LAK on r2SCAN geometries gives an O atom (bonded to 1 In, 1 Ga and 1 Zn; to 1 In, 1 Ga and 2 Zn without the defect; 2.19 Å from the defect) at an O vacancy (charge +2; the missing O was bonded to 1 In, 1 Ga and 1 Zn; nearest metals Zn at 2.0 Å, Ga at 2.3 Å, In at 2.5 Å, Ga at 3.1 Å and Ga at 3.3 Å) in amorphous form of InGaZnO4 (remark: such values missed their lab check; a learned potential made the glass) a C_Q (e²qQ/h) of ¹⁷O of 3.80 MHz. HSE06 on r2SCAN geometries gives an O atom (bonded to 3 Ga at 1.88 to 1.92 Å) (the higher in coupling of 2 such) in amorphous form of Ga2O3 (quenched sample no. 2, free of defects) (remark: such values missed their lab check; a learned potential made the glass) a C_Q (e²qQ/h) of ¹⁷O of 5.65 MHz. HSE06 on r2SCAN geometries predicts that an O atom (bonded to 4 In; 3.11 Å from the defect) at interstitial H (charge +1; as a hydroxyl; nearest metals Zn at 2.2 Å, Ga at 2.5 Å, In at 2.6 Å, In at 2.9 Å and In at 2.9 Å) in amorphous multicomponent oxide with In, Ga and Zn cations in a mole ratio of 3:1:2 (remark: such values missed their lab check; a learned potential made the glass) has a C_Q (e²qQ/h) of ¹⁷O of 1.82 MHz. LAK on r2SCAN geometries predicts that an O atom (neighbours Ga at 1.91 Å (which has 3 O), Ga at 1.94 Å (4 O), Zn at 2.02 Å (4 O), Zn at 2.04 Å (5 O); 2.7 Å from the defect) at interstitial H (charge -1; as H on metal; nearest metals Ga at 1.6 Å, In at 2.4 Å, Zn at 2.9 Å, Ga at 2.9 Å and Ga at 3.0 Å) in amorphous In-Ga-Zn oxide (In:Ga:Zn = 1:3:6) (remark: such values missed their lab check; a learned potential made the glass; usually not the lowest form at this charge) has a C_Q (e²qQ/h) of ¹⁷O of -2.22 MHz and an EFG asymmetry parameter η of 0.27. LAK on r2SCAN geometries predicts that an O atom (bonded to 2 In and 2 Ga; 3.40 Å from the defect) at interstitial H (charge +1; as a hydroxyl; nearest metals Zn at 2.3 Å, Zn at 2.5 Å, In at 2.7 Å, Ga at 2.9 Å and Ga at 3.0 Å) in amorphous multicomponent oxide with In, Ga and Zn cations in a mole ratio of 2:2:1 (remark: such values missed their lab check; a learned potential made the glass; includes a lasting rearrangement of the glass) has a C_Q (e²qQ/h) of ¹⁷O of -2.02 MHz. r2SCAN meta-GGA predicts that an O atom (bonded to 4 In at 2.09 to 2.23 Å) in amorphous form of In2O3 (quenched sample no. 3, free of defects) (remark: such values missed their lab check; a learned potential made the glass) has a C_Q (e²qQ/h) of ¹⁷O of -1.69 MHz and an EFG asymmetry parameter η of 0.52. r2SCAN meta-GGA gives an O atom (of a hydroxyl; neighbours Ga at 1.87 Å (which has 4 O), Zn at 1.96 Å (4 O); H at 0.999 Å; 1.0 Å from the defect) at interstitial H (charge -1; as a hydroxyl; nearest metals Ga at 2.4 Å, Zn at 2.6 Å, Zn at 2.8 Å, In at 2.9 Å and Ga at 3.0 Å) in amorphous multicomponent oxide with In, Ga and Zn cations in a mole ratio of 4:2:3 (remark: such values missed their lab check; a learned potential made the glass; metals trap two of the electrons, and in HSE06 such forms are almost never as stable as charge +1) a C_Q (e²qQ/h) of ¹⁷O of 5.24 MHz and an EFG asymmetry parameter η of 0.71. LAK on r2SCAN geometries predicts that an O atom (bonded to 3 In and 1 Ga; 3.91 Å from the defect) at an O vacancy holding one H (charge -1; as H on metal; the missing O was bonded to 3 In and 1 Ga; nearest metals Ga at 2.0 Å, In at 2.3 Å, In at 2.3 Å, In at 2.8 Å and Zn at 3.5 Å) in amorphous multicomponent oxide with In, Ga and Zn cations in a mole ratio of 3:2:1 (remark: such values missed their lab check; a learned potential made the glass; it may ionize in a larger cell; metals trap two of the electrons, and in HSE06 such forms are almost never as stable as charge +1; includes a lasting rearrangement of the glass; the sign means little, as η is near 1) has a C_Q (e²qQ/h) of ¹⁷O of -1.31 MHz. r2SCAN with semicore states predicts that an O atom (bonded to 3 In at 2.03 to 2.07 Å) in amorphous InZnO_x (In/Zn = 5/1) (quenched sample no. 2, free of defects) (remark: such values missed their lab check; a learned potential made the glass) has a C_Q (e²qQ/h) of ¹⁷O of 5.37 MHz. HSE06 on r2SCAN geometries predicts that an O atom (bonded to 2 Ga and 1 Zn at 1.81 to 1.91 Å) in amorphous multicomponent oxide with In, Ga and Zn cations in a mole ratio of 1:3:2 (quenched sample no. 1, free of defects) (remark: such values missed their lab check; a learned potential made the glass) has a C_Q (e²qQ/h) of ¹⁷O of 5.23 MHz. HSE06 on r2SCAN geometries predicts that an O atom (bonded to 1 Ga and 3 Zn; 3.96 Å from the defect) at interstitial H (charge -1; as a hydroxyl; nearest metals Zn at 2.4 Å, Zn at 2.5 Å, Ga at 2.5 Å, Ga at 2.8 Å and In at 3.2 Å) in amorphous multicomponent oxide with In, Ga and Zn cations in a mole ratio of 1:1:4 (remark: such values missed their lab check; a learned potential made the glass; it may ionize in a larger cell; metals trap two of the electrons, and in HSE06 such forms are almost never as stable as charge +1; includes a lasting rearrangement of the glass) has a C_Q (e²qQ/h) of ¹⁷O of -2.16 MHz. LAK on r2SCAN geometries gives an O atom (bonded to 2 In and 2 Ga; 3.02 Å from the defect) at an O vacancy holding one H (charge +1; as H on metal; the missing O was bonded to 4 Ga; nearest metals Ga at 1.8 Å, Ga at 2.0 Å, Ga at 2.2 Å, Ga at 2.2 Å and Ga at 3.3 Å) in amorphous InGaO_x (In/Ga = 1/2) (remark: such values missed their lab check; a learned potential made the glass) a C_Q (e²qQ/h) of ¹⁷O of -1.71 MHz. r2SCAN meta-GGA predicts that an O atom (bonded to 3 In and 1 Ga; 2.58 Å from the defect) at interstitial H (charge -1; as a hydroxyl; nearest metals In at 2.4 Å, In at 2.5 Å, In at 2.6 Å, Ga at 2.8 Å and In at 3.1 Å) in amorphous InGaO_x (In/Ga = 2/1) (remark: such values missed their lab check; a learned potential made the glass; the structure isn't a minimum in HSE06; it may ionize in a larger cell; metals trap two of the electrons, and in HSE06 such forms are almost never as stable as charge +1) has a C_Q (e²qQ/h) of ¹⁷O of -2.25 MHz and an EFG asymmetry parameter η of 0.42. LAK on r2SCAN geometries predicts that an O atom (bonded to 1 In and 2 Zn; 2.83 Å from the defect) at interstitial H (charge -1; as a hydroxyl; nearest metals Zn at 2.4 Å, In at 2.4 Å, In at 2.8 Å, Zn at 3.0 Å and In at 3.0 Å) in amorphous In-Zn oxide (In:Zn = 1:2) (remark: such values missed their lab check; a learned potential made the glass; it may ionize in a larger cell; metals trap two of the electrons, and in HSE06 such forms are almost never as stable as charge +1) has a C_Q (e²qQ/h) of ¹⁷O of 4.77 MHz. LAK on r2SCAN geometries predicts that an O atom (bonded to 4 Zn; 3.61 Å from the defect) at interstitial H (charge +1; as a hydroxyl; nearest metals Zn at 2.5 Å, Zn at 2.5 Å, Zn at 2.6 Å, Zn at 2.6 Å and Zn at 2.6 Å) in amorphous InZnO_x (In/Zn = 1/3) (remark: such values missed their lab check; a learned potential made the glass; includes a lasting rearrangement of the glass) has a C_Q (e²qQ/h) of ¹⁷O of -2.07 MHz. r2SCAN meta-GGA predicts that an O atom (bonded to 3 In and 1 Ga; 3.79 Å from the defect) at interstitial H (charge +1; as a hydroxyl; nearest metals Zn at 2.2 Å, In at 2.6 Å, In at 2.7 Å, In at 2.8 Å and In at 2.9 Å) in amorphous multicomponent oxide with In, Ga and Zn cations in a mole ratio of 10:1:1 (remark: such values missed their lab check; a learned potential made the glass; the sign means little, as η is near 1) has a C_Q (e²qQ/h) of ¹⁷O of 0.61 MHz and an EFG asymmetry parameter η of 0.92. HSE06 on r2SCAN geometries predicts that an O atom (bonded to 2 Ga and 2 Zn; 3.03 Å from the defect) at an O vacancy (charge 0; the missing O was bonded to 2 Ga and 1 Zn; nearest metals Ga at 1.5 Å, Ga at 1.6 Å, Zn at 2.0 Å, Zn at 2.7 Å and Zn at 3.6 Å) in amorphous GaZnO_x (Ga/Zn = 1/2) (remark: such values missed their lab check; a learned potential made the glass; the sign means little, as η is near 1) has a C_Q (e²qQ/h) of ¹⁷O of 2.69 MHz. LAK on r2SCAN geometries predicts that an O atom (bonded to 2 In, 1 Ga and 1 Zn at 1.87 to 2.63 Å) in amorphous multicomponent oxide with In, Ga and Zn cations in a mole ratio of 2:1:1 (quenched sample no. 4, free of defects) (remark: such values missed their lab check; a learned potential made the glass; the sign means little, as η is near 1) has a C_Q (e²qQ/h) of ¹⁷O of 3.75 MHz. LAK on r2SCAN geometries gives an O atom (bonded to 1 Ga and 3 Zn; to 4 Zn without the defect; 2.68 Å from the defect) at an O vacancy holding one H (charge -1; as H on metal; the missing O was bonded to 1 Ga and 3 Zn; nearest metals Ga at 1.5 Å, Zn at 1.7 Å, Zn at 1.8 Å, Zn at 2.0 Å and Ga at 3.3 Å) in amorphous GaZnO_x (Ga/Zn = 1/1) (remark: such values missed their lab check; a learned potential made the glass; metals trap two of the electrons, and in HSE06 such forms are almost never as stable as charge +1) a C_Q (e²qQ/h) of ¹⁷O of 1.65 MHz. r2SCAN meta-GGA gives an O atom (bonded to 3 In; 3.92 Å from the defect) at an O vacancy (charge +2; the missing O was bonded to 3 In; nearest metals In at 2.6 Å, In at 2.6 Å, In at 2.7 Å, In at 3.1 Å and In at 3.5 Å) in amorphous multicomponent oxide with In, Ga and Zn cations in a mole ratio of 3:1:1 (remark: such values missed their lab check; a learned potential made the glass) a C_Q (e²qQ/h) of ¹⁷O of 5.89 MHz and an EFG asymmetry parameter η of 0.59. HSE06 on r2SCAN geometries gives an O atom (bonded to 2 In and 2 Ga; 3.50 Å from the defect) at an O vacancy holding one H (charge +1; as H on metal; the missing O was bonded to 1 In and 2 Ga; nearest metals Ga at 1.8 Å, In at 2.2 Å, Ga at 2.9 Å, Ga at 3.4 Å and Ga at 3.6 Å) in amorphous multicomponent oxide with In, Ga and Zn cations in a mole ratio of 2:3:1 (remark: such values missed their lab check; a learned potential made the glass; includes a lasting rearrangement of the glass; the sign means little, as η is near 1) a C_Q (e²qQ/h) of ¹⁷O of -2.76 MHz. r2SCAN meta-GGA predicts that an O atom (neighbours Ga at 1.82 Å (which has 4 O), Ga at 2.05 Å (5 O), In at 2.19 Å (5 O); 2.48 Å from the defect) at an O vacancy holding one H (charge -1; as H on metal; the missing O was bonded to 1 In and 2 Ga; nearest metals In at 1.5 Å, Ga at 1.7 Å, Ga at 2.7 Å, Ga at 3.5 Å and In at 3.7 Å) in amorphous InGaO_x (In/Ga = 1/1) (remark: such values missed their lab check; a learned potential made the glass; metals trap two of the electrons, and in HSE06 such forms are almost never as stable as charge +1) has a C_Q (e²qQ/h) of ¹⁷O of 5.76 MHz and an EFG asymmetry parameter η of 0.09. LAK on r2SCAN geometries gives an O atom (bonded to 1 In and 3 Zn; 3.85 Å from the defect) at interstitial H (charge +1; as a hydroxyl; nearest metals Zn at 2.4 Å, Zn at 2.5 Å, In at 2.5 Å, Zn at 2.5 Å and Ga at 2.6 Å) in amorphous multicomponent oxide with In, Ga and Zn cations in a mole ratio of 5:1:6 (remark: such values missed their lab check; a learned potential made the glass) a C_Q (e²qQ/h) of ¹⁷O of -1.85 MHz. r2SCAN meta-GGA gives an O atom (bonded to 3 In; to 4 In without the defect; 1.87 Å from the defect) at an O vacancy (charge +2; the missing O was bonded to 4 In; nearest metals In at 1.8 Å, In at 2.3 Å, In at 2.7 Å, In at 2.7 Å and In at 3.4 Å) in amorphous InZnO_x (In/Zn = 1/1) (remark: such values missed their lab check; a learned potential made the glass; the structure isn't a minimum in HSE06; includes a lasting rearrangement of the glass) a C_Q (e²qQ/h) of ¹⁷O of 3.73 MHz and an EFG asymmetry parameter η of 0.69.